Simulation summary

amorphous Hf59Y27Al9La5 oxynitride with 12% N
functional: r2SCAN+rVV10
remark: a learned potential made the glass
density: 7.789 g/cm³
Young's modulus: 138.489 GPa
mean coordination of the cations: 6.162
mean bond length: 2.173 Å
formation energy: -3.466 eV/atom